ZrWS4 (Pc, No. 7) by PBE+SOC => mean density of states in a window of roughly ±0.4 eV centred on E_F 0.431 states/eV per atom
In2Te3 (Imm2) by PET-OMAD-S (machine-learned potential) => E_form -0.26 eV per atom; vs measured: In2Te3 (F-43m): formation enthalpy -47.4 kcal/mol, or -0.411 eV/atom (298 K, combustion calorimetry)
ScTaO4 (I-4m2, No. 119), (100) surface, 3.9 Å thick by LAK (remark: doubtful: it includes the strain energy of another functional's geometry) => surface formation energy 0.85 J/m2
TaGe2 (P3212), As substituting for Ge, 1 in 18 by MACE-MPA-0 (machine-learned potential) => ΔE_sub 0.17 eV
ThAgPO, (100) thin film, ca. 8 Å thick, in the ordered crystal's own setting, outermost Th sites occupied by Zr by HSE06 => IP 4.15 eV
CeSn3, (111) thin film, slab thickness of about 8 Å by r2SCAN => mean density of states in a window of roughly ±0.2 eV centred on E_F 1.710 states/eV per atom
hcp Al (P63/mmc, No. 194), neutral point defect V_Al, 36-atom supercell by PBEsol => average nearest-neighbor outward relaxation at the defect site -0.029 Å, largest atomic shift in the host crystal 0.038 Å
ordered W0.5Mo0.5Se2 (P-6m2, No. 187) by PBE+D3(BJ) => unit-cell parameter a 3.280 Å, cell parameter along the c axis 12.76 Å
Ta2PdSe6 (C2/m) by r2SCAN+rVV10 => mean density of states in a window of roughly ±0.4 eV centred on E_F 0.158 states/eV per atom
Ti2HfCN2 (Imm2), (010) surface, 4.3 Å film by PET-OMat-S (machine-learned potential) => surface formation energy 1.40 J/m2
GaTeCl (Pnnm, No. 58), atomically thin sheet, number of layers: 3 by PBE+D4 => IP 6.52 eV
SrCu5 (P6/mmm, No. 191), neutral point defect V_Cu (6-fold site), in-plane strain: +3% biaxial, plane: (0001), cell size: 36 atoms, μ_Sr at the Sr-rich limit by r2SCAN (remark: doubtful: it includes the strain energy of another functional's geometry) => defect formation enthalpy ΔH_f 0.82 eV